Simulation summary

When Ge1 N4 Sr4 [C2/c] is calculated with DFT (r2SCAN), the electron effective mass mn* (density of states) is 0.30 mₑ, the conduction-band effective DOS at room temperature is 4.1e+18 cm⁻³, the energy separation between the two lowest conduction bands is 0.79 eV, the mh* is 2.2 mₑ, the hole density-of-states effective mass is 5.3 mₑ and the effective density of states at the valence band edge at room temperature is 3.1e+20 cm⁻³.